Simulation summary

formula & system & method & remark & result \\
\hline
a-SiO2 with a surface OH coverage of 4.1 per nm² & reaction O-H* + SiH2(NEt2)2 → O-SiH2(NEt2)* + HNEt2 (SiH2(NEt2)2 = bis(diethylamino)silane) at a full inhibitor layer of (dimethylamino)trimethylsilane (bound by SiMe3(NMe2) + H* → SiC3H9* + C2H7N; 2.8 per nm²), less one molecule per cell,, slab cell with a surface area of 1.45 nm² & rev-vdW-DF2//r2SCAN+rVV10 & not checked against measurements; one patch of a glass that a learned potential made; the slab has a lower form & transition-state energy relative to the separated reactants -0.15 eV; activation energy from the adsorbed state 0.49 eV; increase in TS energy caused by the inhibitor, relative to the uninhibited surface, each at its best site 0.71 eV; reaction energy from the separated reactants to the adsorbed products -0.91 eV; ΔE_r for non-interacting reactants going to non-interacting products -0.54 eV \\
clean Ru(0001) surface & reaction HfCp(NMe2)3 → C11H22HfN3* + H* (by C-H scission; HfCp(NMe2)3 = (cyclopentadienyl)tris(dimethylamido)hafnium) at a full inhibitor layer of pivalic acid (bound by tBuCOOH → C5H9O2* + ½ H2; 3.8 per nm²), slab cell with a surface area of 1.57 nm² & r2SCAN+rVV10 & not checked against measurements & transition-state energy relative to the separated reactants 1.43 eV; activation energy from the adsorbed state 2.07 eV; increase in TS energy caused by the inhibitor, relative to the uninhibited surface, each at its best site 4.48 eV \\